{"compound": "orthorhombic NaTlS3", "space_group": "Cmc2_1, #36", "method": "G0W0@r2SCAN", "calculated difference between the direct and fundamental G0W0 band gaps without excitonic effects [eV]": 0.03}